We ran transition-state theory on ωB97M-V//r2SCAN+rVV10 on methoxo(methyl)bis(methylcyclopentadienyl)hafnium adsorbed on a full inhibitor layer of butylphosphonic acid (bound by BuPO3H2 + OH* → PC4H10O3* + H2O; 3.4 per nm²) on amorphous SiO2 surface with an OH density of 4.1 nm⁻² (lateral cell area 1.45 nm², under 10 Pa of gas) (remark: not checked against measurements; one patch of a glass that a learned potential made; the slab has a lower form; with estimated vibrations) and found that its common logarithm of the fraction of sites occupied by the intact molecule at equilibrium at 250 °C, disregarding reactions is -5.7.